With r2SCAN+rVV10, we obtain for a surface Si atom (bonded to 3 Co and 3 Si, and to O of the adsorbate; 0.1 Å below the adsorbate-free surface's top heavy atom) beside intact adsorbed Mo(CO)6 on (111)-oriented CoSi2 with a bare surface ending in the atomic planes Si, Co, Si (adsorbed at a surface density of 0.91 × 10¹⁴ per cm²) (remark: at best metastable, as a reacted form is lower) a shortest Si-Co bond distance of 2.21 Å, a max. Si-Co bond distance of 2.32 Å, a shortest Si–Si bond of 2.50 Å, a longest Si–Si bond of 2.60 Å and a d(Si–O_ads) of 1.80 Å.